When the (0001) surface plane of tantalum digermanide (TaGe2) in P6222 (11.4 Å film) is calculated with vdW-DF-cx (remark: doubtful: it includes the strain energy of another functional's geometry), the surface energy γ is 2.15 J m⁻².

We ran DFT-PBEsol on the (100) surface plane of Sn3Si2CGe4 in Imm2 (6.0 Å film) and found that its surface energy γ is 0.85 J m⁻².